Calculated properties

| crystal | system | theory | remark | binding energy Eb of the hafnium 4f7/2 level with respect to the vacuum level of the surface without adsorbates (calibrated to one measured line) [eV] |
|---|---|---|---|---|
| hydroxylated (-111) face of monoclinic-phase HfO2 bearing 2.3 terminal and 2.3 bridging OH groups per square nanometer | surface Hf atom (bonded to 6 O, and to Cl of the adsorbate; 1.5 Å below the adsorbate-free surface's top heavy atom; one of 2 alike) beside reacted SiCl2 (split into ClSi (on Hf and O) and Cl (on Hf)), coverage 0.76 per nm² | PBEsol ΔSCF on r²SCAN+rVV10 geometries | its lab check passed, but had no case like this; its calibration, in a metal, may not carry over; other products may be lower; less sure for a transition metal in a compound | 21.06 |